Simulation summary

* CoIr2 (001) (#12), 12.0 Å thick film: LDA net magnetic moment μ 0.49 Bohr magnetons per atom
* ScVO3 (Pnma), neutral F interstitial, 40-atom cell: GAM total spin moment per cell 15 μB, maximum spin magnetic moment on a single atom 1.905 μB
* Cu3Ag, thin film exposing the (110) face, approximately 8 Å thick, {100} in cubic notation, with rhodium replacing the outermost silver: HSE03 calculated VBM–CBM gap 0.00 eV
* ZnNiPt2 (100) (#139), 5.8 Å thick film: PBEsol+DMFT calculated VBM–CBM gap 0.00 eV
* TaHfS2Se2 (#12): rVV10 near-Fermi-level density of states (DOS, window half-width ≈ 0.2 eV) 0.401 states/eV per atom, GH 26.53 GPa, aggregate Young's modulus Y (VRH) 65.32 GPa, Poisson's ratio νH in the Hill approximation 0.231
* Zn5SrBa4 (110) (#123), 8.4 Å thick film: PBEsol E_vac − EF 2.60 eV
* InAl2As2Sb (I-4m2): PBEsol elastic stiffness c13 45.55 GPa, elastic stiffness c33 87.40 GPa, elastic stiffness c44 40.35 GPa, Poisson's ratio νH in the Hill approximation 0.277, empirically estimated Vickers hardness 4.720 GPa, speed of sound (longitudinal, polycrystalline) 4.703 km s⁻¹
* CuFe2Hf3 (110) (#123), 4.4 Å thick film: r²SCAN E_vac − EF 3.91 eV
* HfZrCoNi (Amm2), (110) surface, 5.0 Å film: vdW-DF2 near-Fermi-level density of states (DOS, window half-width ≈ 0.2 eV) 0.884 states/eV per atom
* In2ZnPdIr2TiHf2 (#38): PBEsol E_form -0.62 eV atom⁻¹
* ZnPt7Si2 (#139), silver-on-platinum substitution (11-fold site), sublattice concentration 1/21: SG4 near-Fermi-level density of states (DOS, window half-width ≈ 0.4 eV) 0.387 states/eV per atom
* Cr3As (#223), neutral chromium vacancy, periodic cell with 32 atoms: PBEsol near-Fermi-level density of states (DOS, window half-width ≈ 0.4 eV) 0.840 states/eV per atom, spin polarization near EF -0.19 %, total spin moment per cell 0.668 μB, maximum spin magnetic moment on a single atom 0.471 μB